Computed values

In3Lu2P5 [Pm]
functional: r2SCAN+rVV10
density ρ: 5.97 g cm⁻³
ΔE vs. competing phases: 66 meV per atom
atomization energy per atom: 4.36 eV/atom
Fermi-level density of states: 0.07 per eV per atom